crystal; case; theory; remark; lower bound on log10(r_uptake on Ru(0001) / r_uptake on SiOCH) at 150 °C; upper estimate of log10 of the uptake rate on Ru(0001) relative to SiOCH at 150 °C
clean Ru(0001) vs. methylated amorphous SiO₂ as a proxy for SiOCH, with Si-CH₃ and OH densities of 2.8 and 1.4 nm⁻²; "initial uptake of bis(ethylcyclopentadienyl)ruthenium after the inhibitor chlorotrimethylsilane (100 Pa; a layer with a one-molecule gap in each cell wherever it stays), precursor partial pressure 10 Pa"; transition-state theory on r²SCAN+rVV10 (no better than guessing on published processes); "this method missed its lab check on sticking probabilities; first steps on ideal surfaces, not a film's selectivity; one patch of a glass that a learned potential made; the limits are for a further step that takes 1 s or no time; the slab may have a lower form; this approach missed its lab check on selectivity; uptake on Ru(0001) may be too high; uptake on SiOCH may be too high"; 18.8; 22.8